Calculated properties

hafnium chromium boride HfCrB4 (space group Pbam) | r2SCAN meta-GGA | maximum ρλ over the transport axes 19.9 ×10⁻¹⁶ Ω m² | spin polarization of the current -5 %
sodium titanium oxide Na2Ti3O7 (space group P2_1/m) | r2SCAN meta-GGA | hole effective mass along b 5.0 m_e | hole effective mass at 5 degrees from the crystallographic c direction 6.8 m_e | valence-band hole effective mass at an angle of 5° to the reciprocal axis a* 13 m_e
La-Mn-Pt compound LaMnPt2 (space group R-3m) | r2SCAN meta-GGA | ε_2 at 0.5 eV excluding the intraband (Drude) term 59 | ε_2 at 0.75 eV excluding the intraband (Drude) term 47 | ε_2 at 1 eV excluding the intraband (Drude) term 36 | ε_2 at 1.25 eV excluding the intraband (Drude) term 27 | ε_2 at 1.5 eV excluding the intraband (Drude) term 21 | ε_2 at 2 eV excluding the intraband (Drude) term 18
Ca-Ga-Al compound Ca2GaAl7 (space group P4mm) | r2SCAN meta-GGA | optical dielectric constant (real part, 633 nm) 8.6 | imaginary relative permittivity (2nk) at 633 nm 34
cerium scandium sulfide CeScS3 (space group Pnma) | r2SCAN meta-GGA | net magnetic moment μ 0.00 μB/atom
YPS (space group Pnma) | r2SCAN meta-GGA | DOS at E_F 0.012 per eV per atom
C16H28N2O16S2 (space group P-1) | HSE06 hybrid DFT | computed E_g 4.03 eV
Mn2NbGa (space group P4/mmm) | r2SCAN meta-GGA | average Bader charge of Mn 0.00 e | average Bader charge of Nb 0.53 e | average Bader charge of Ga -0.53 e